{"formula": "lone Si in polar HfO2 at Δμ(O) = −2 eV", "xc": "VASP (PBEsol, Makov-Payne)", "trap depth Et for the first electron [eV]": 0.409, "E_opt of the first trapped electron [eV]": 2.01, "effective correlation energy U_eff [eV]": -0.104, "binding energy [eV]": 0.000}